methylated amorphous SiO2 with 2.8 Si-CH3/nm² and 1.4 OH/nm² (model of SiOCH), reaction O-H* + benzaldehyde → O-(benzaldehyde·H)*, slab cell with a surface area of 1.45 nm²; r2SCAN+rVV10 (remark: this method missed its lab check on barriers; a lower, reacted state exists; one patch of a glass that a learned potential made; the slab may have a lower form); activation barrier (from the adsorbed state) 1.57 eV
HF adsorbed on AlN(10-10), with one F on each top Al and one H on each top N, coverage 1.08 per nm², intact; r2SCAN+rVV10; shortest hydrogen bond (F-H···F, from the adsorbate's H to the acceptor) 1.79 Å; largest change in F-H bond length on adsorption 0.018 Å
Al(C2H5)F2(ads) on IrAl(110) with Al/Ir termination; rev-vdW-DF2 (remark: this method missed its lab check on binding energies); harmonic free energy of adsorption at 10 Pa (200 °C) -0.72 eV; harmonic free energy of adsorption at 10 Pa (300 °C) -0.43 eV; harmonic free energy of adsorption at 10 Pa (400 °C) -0.15 eV
bare α-Al2O3(0001), Si atom (bonded to 2 C and 2 N) of intact adsorbed SiMe2(NMe2)2, coverage 0.73 per nm²; r2SCAN ΔSCF on r2SCAN+rVV10 geometries (remark: not checked against measurements; at best metastable, as a reacted form is lower); core-level Si 2p3/2 binding-energy shift (relative to Si bonded to 2 N and 2 C in gaseous SiMe2(NMe2)2) 1.52 eV; initial-state part of the Si 2p3/2 shift (relative to Si bonded to 2 N and 2 C in gaseous SiMe2(NMe2)2) 2.46 eV; final-state (screening) part of the Si 2p3/2 shift (relative to Si bonded to 2 N and 2 C in gaseous SiMe2(NMe2)2) -0.94 eV
orthorhombic CaAu2 intermetallic (space group Imma), r2SCAN-relaxed structure, a < b < c; LAK + Boltzmann transport with a constant mean free path (remark: the same calculation in r2SCAN missed its lab check); apparent carrier density from the size of the mean Hall coefficient at 295 K 1.79 ×10²² cm⁻³; Hall mobility at 295 K per nm of mean free path 2.15 cm²/(V s)
4H-CSi (space group P6_3mc), interstitial Pt atom, total magnetization (μB): 0 for q = 0, 1 for q = -1; HISS (remark: from an extrapolated curve; such values missed their lab check); relaxation energy (charge -1, from the geometry of charge 0) 0.80 eV; Huang Rhys factor (charge -1, from the geometry of charge 0) 24
the first intermediate in the aqueous cleavage of the Si-N bond of SiH(OH)2-NHSiH3 (a cluster model of silicon nitride) by HF2⁻, 3 further explicit waters, etchant at 1 mol/L, associative path; at this point: adduct; B3LYP-D4/C-PCM; Si-N distance (bond to the leaving group) 1.760 Å; Si-F distance (new bond) 1.735 Å; angle between the new bond and the bond to the leaving group 91 degrees
deposition of MoSi2(s) from Mo(C6H6)2(g) and 2 SiH4(g), releasing 2 C6H6(g) and 4 H2(g); CCSD(T) with measured sublimation enthalpies and rev-vdW-DF2's formation energy of the solid; reaction enthalpy at 298 K -3.64 eV
SiH3 adsorbed on Rh(111) precovered with 7.0 Cl per nm², 1.01 nm² cell; rev-vdW-DF2 (remark: an adsorbed state may be short-lived); net Bader charge on the adsorbate 0.83 e; work function change on adsorption -0.11 eV; highest harmonic wavenumber of the adsorbate 2172 cm-1
reaction Ti(CH3CH(CH2)CH3)I3* → Ti(CH3C(CH2)CH3)I3* + H* on Al-terminated γ-TiAl(110); r2SCAN+rVV10//rev-vdW-DF2 (remark: the same calculation in rev-vdW-DF2 missed its lab check; the slab's lower magnetic state isn't used; further bonds break past the saddle); activation barrier from the adsorbed reactant 1.16 eV
reaction Co(CH3N(CH3)CH2CHN(CH3)CH3)Cl* → Co(CH3N(CH3)CH2CHN(CH3)CH3)* + Cl* on Co(0001); harmonic transition-state theory on optB88-vdW//rev-vdW-DF2 (remark: the same calculation in rev-vdW-DF2 missed its lab check on barriers); log10 of the forward rate constant in s⁻¹ (200 °C) 11.4; log10 of the forward rate constant in s⁻¹ (300 °C) 11.6; log10 of the forward rate constant in s⁻¹ (400 °C) 11.8; log10 of the backward rate constant in s⁻¹ (300 °C, per site at unit coverages) 10.0
bixbyite-In2O3(001)/a-Al2O3 heterostructure, In atom (bonded to 6 O at 2.12 to 2.24 Å; 5.9 Å into the bixbyite In2O3 from the interface) in a stack; HSE06 ΔSCF (remark: atoms' shifts narrowly missed their lab check; one small model of the interface); core-level In 3d binding-energy shift (relative to the mean line inside the bixbyite In2O3) 0.04 eV
SiH2Cl* → SiHCl* + H* on Mo(111); r2SCAN+rVV10//rev-vdW-DF2 (remark: the same calculation in rev-vdW-DF2 missed its lab check; only an estimate, as no saddle converged; a reactant or product has no intact minimum; further bonds break past the saddle); activation barrier from the adsorbed reactant 0.25 eV
an O vacancy near the interface of HfO2/SiO2 on Si(001), 0.3 Å into the Si from interface 1, the upper (001) face of Si against SiO2, total charge 0, reaction: Si-Si + HF → Si-F + H-Si; r2SCAN (remark: one path at one site in one model; not checked against measurements); energy of the initial state relative to the neutral site alone and HF in the gas 0.10 eV; energy of the transition state relative to the neutral site alone and HF in the gas 1.27 eV; energy of the final state relative to the neutral site alone and HF in the gas -0.40 eV
gas-phase dissociative electron attachment e⁻ + Si(OH)3(OMe) → Si(OH)2(OMe)⁻ + OH; PBE0-D3(BJ)//ωB97X-D3(BJ) (remark: not checked against measurements); thermochemical threshold energy at 0 K 4.38 eV
zincblende GeSi, Sb–F complex (Sb_Si–F_i), ordered alloy, ground-state structure in each charge state; HSE06 (remark: not checked against measurements); relaxation volume (charge 0) 18.4 Å³; slope of the formation energy with tensile biaxial strain in the (001) plane (charge 0, minimum over orientations) -128 meV/%; slope of the formation energy with tensile biaxial strain in the (001) plane (charge 0, maximum over orientations) -126 meV/%; slope of the formation energy with tensile strain under uniaxial stress along [110] (charge 0, minimum over orientations) -73 meV/%; slope of the formation energy with tensile strain under uniaxial stress along [110] (charge 0, maximum over orientations) -47 meV/%
gas-phase ion-pair formation e⁻ + AlF3(py) → AlF2(py)⁺ + F⁻ + e⁻, py: pyridine; r2SCAN-D4//ωB97X-D3(BJ) (remark: not checked against measurements); thermochemical threshold energy at 0 K 9.40 eV
amorphous Al2O3 on β-Ga2O3(-201), O atom (bonded to 3 Al at 1.80 to 1.82 Å; 5.7 Å into the amorphous Al2O3 from the interface) in a stack; HSE06 (remark: one small model of the interface; the glass has partly ordered); intrinsic-atomic-orbital (IAO) charge of O (ground state) -0.90 e
gaseous Ge(SiH3), name: (silyl)germanium; B2GP-PLYP-D3(BJ)//ωB97X-D3(BJ) (remark: not checked against measurements); vertical ionization energy 7.60 eV; adiabatic ionization energy 7.48 eV; vertical electron affinity 1.45 eV; adiabatic electron affinity 1.57 eV; anion vertical detachment energy 1.66 eV
bixbyite In2O3, C substituting for O, charge state +4, off-site C (interstitial–vacancy-like), free-carrier scattering neglected, defect concentration 1×10²⁰ cm⁻³; HSE06 (partly with r2SCAN force constants) + T-matrix and Boltzmann transport (remark: the same calculation in r2SCAN missed its lab check on dopants that give free carriers; the defect's scattering is probably a little low; the change in the bonds probably reaches beyond the atoms calculated; rough, as an atom is too loosely held to be harmonic); mean phonon-defect scattering rate (0.5 THz) 0.28 ns⁻¹; mean phonon-defect scattering rate (1 THz) 4.7 ns⁻¹; mean phonon-defect scattering rate (1.5 THz) 24 ns⁻¹; mean phonon-defect scattering rate (2 THz) 85 ns⁻¹; mean phonon-defect scattering rate (3 THz) 180 ns⁻¹; mean phonon-defect scattering rate (4 THz) 160 ns⁻¹
amorphous phase of In-Ga-Zn-O with 1:3:6 cation stoichiometry, O atom (bonded to 1 Ga and 3 Zn; 3.41 Å from the defect) at an O vacancy (charge 0; the missing O was bonded to 1 Ga and 3 Zn; nearest metals Zn at 1.4 Å, Zn at 1.6 Å, Zn at 2.0 Å, Ga at 2.5 Å and Zn at 2.9 Å); r2SCAN (remark: such values missed their lab check; a learned potential made the glass); quadrupole coupling C_Q of ¹⁷O -2.17 MHz; field-gradient asymmetry η 0.66
α-GaN, B substituting for Ga, charge-neutral; PBEsol (partly with r2SCAN force constants) + T-matrix (remark: not checked against measurements; from a small supercell, whose images affect the defect strongly); resonant phonon-scattering frequency 7.4 THz
gas-phase reaction of PtCl2(CO)2 with CH3OH giving the oxidative-addition product PtH(CH3O)Cl2(CO)2; CCSD(T)//ωB97X-D3(BJ) (remark: the same calculation in ωB97M-V missed its lab check on transition metals' reaction enthalpies); reaction enthalpy at 298 K 167.4 kJ/mol
amorphous InGaZnO4 of low density (4.75 g/cm³), O atom (bonded to 1 In and 2 Ga at 1.83 to 2.29 Å), defect-free, quenched sample 8; r2SCAN (remark: such values missed their lab check; a learned potential made the glass); quadrupole coupling C_Q of ¹⁷O -4.92 MHz; field-gradient asymmetry η 0.52